DFT (PBEsol) run on monoclinic Al3InN3Sb (Cm) finished: lowest optical phonon at the zone centre (negative if imaginary) = 50.78 cm⁻¹
DFT (PBEsol) run on rhombohedral BiIn2Cu (R3m), -1.2% (0001) biaxial strain finished: volume = 23.9 Å³/atom
PET-OMat-S (machine-learned potential) run on MnNi2Al3 (P4/mmm) finished: bulk modulus = 154 GPa
HSE06+D3 run on monoclinic AlYCl6 (C2), -1% (001) biaxial strain finished: calculated band gap = 6.01 eV